Computed values

DFT-r2SCAN run on Σ5 (310)[001] symmetric tilt grain boundary of Cu3Au-type Al₃Sc with substitutional Sc on Al sites, 0.95 at/nm² of solute (remark: not checked against measurements) finished: segregation energy from the same sort of site in bulk Al3Sc (negative if bound) (most stable site) = -1.28 eV